- CuInSe2 in P3m1, at 300 K: r²SCAN+rVV10 phonon frequency at 50% of cumulative κ_lat (grain size 100 nm) 41 1/cm, phonon frequency at 90% of cumulative κ_lat (grain size 100 nm) 72 1/cm